We ran PBEsol ΔSCF on r2SCAN+rVV10 geometries on a surface Ir atom (bonded to 9 Ir, and to O of the adsorbate; level with the adsorbate-free surface's top heavy atom) beside intact adsorbed SO2 on clean Ir(111) (adsorbate coverage of 0.98 per nm²) and found that its iridium 4f7/2 electron binding energy below the Fermi level after calibration against a single experimental peak is 60.66 eV and its ΔE_B(Ir 4f7/2) relative to the substrate line is -0.15 eV.